crystal & case & method & remark & result \\
\hline
uncovered (111) face of CoSi$_{2}$ with a terminal silicon–cobalt–silicon trilayer & C atom (bonded to O, and to Co of the surface) of intact adsorbed CO, adsorbate coverage of 0.91 per nm² & RPBE ΔSCF on r²SCAN+rVV10 geometries & its lab check passed, but had no case like this & C 1s XPS peak position on a Fermi-referenced binding-energy scale calibrated with one measured line 285.85 eV \\
amorphous SiO2 with 4.1 Si-CH3 per nm² & C atom (in a molecule with no bond to the surface; bonded to N and 2 C; C-N 1.38 Å, C-C 1.40 to 1.41 Å) of intact adsorbed benzotriazole, coverage 0.69 per nm² & PBEsol ΔSCF on r²SCAN+rVV10 geometries & its lab check passed, but had no case like this; one small patch, and a learned potential made the glass & C 1s BE (vs. E$_{vac}$ of the adsorbate-free surface, one-point calibration to experiment) 290.03 eV \\
clean (111) surface of copper & C atom (in C4H13AlN; bonded to 3 H and C) of reacted AlH3(NEtMe2) (split into C4H13AlN (on Cu) and H (on Cu)), adsorbate coverage of 1.14 per nm² & PBEsol ΔSCF on r²SCAN+rVV10 geometries & its lab check passed, but had no case like this; other products may be lower; the hole is probably overscreened in this small cell & C 1s XPS peak position on a Fermi-referenced binding-energy scale calibrated with one measured line 285.32 eV \\
clean (0001) surface of β-Si$_{3}$N$_{4}$ & C atom (bonded to 3 H and Si; one of 3 alike) of intact adsorbed SiMe3Cl, adsorbate coverage of 0.67 per nm² & PBEsol ΔSCF on r²SCAN+rVV10 geometries & its lab check passed, but had no case like this; the surface is metastable, as it has a lower form; at best metastable, as a reacted form is lower & C 1s BE (vs. E$_{vac}$ of the adsorbate-free surface, one-point calibration to experiment) 290.63 eV \\